* clean Pt(111), tricarbonyl(trimethylenemethane)ruthenium adsorbed on a full inhibitor layer of acetylacetone (enol) (bound by Hacac → C5H7O2* + ½ H2; 2.4 per nm²), lateral cell area 1.67 nm², under 10 Pa of gas: transition-state theory on r²SCAN+rVV10 (remark: not checked against measurements; with estimated vibrations) log10 of the equilibrium fractional coverage by the intact molecule, ignoring reactions (250 °C) -7.9
* single gas-phase pair of neutral Co and Ru atoms, lowest-energy electronic state found: scalar-relativistic r²SCAN highest occupied orbital energy (0.3 Å apart) -3.91 eV, highest occupied orbital energy (0.35 Å apart) -4.23 eV, highest occupied orbital energy (0.4 Å apart) -4.80 eV, highest occupied orbital energy (0.45 Å apart) -4.93 eV, highest occupied orbital energy (0.5 Å apart) -4.77 eV, highest occupied orbital energy (0.6 Å apart) -4.57 eV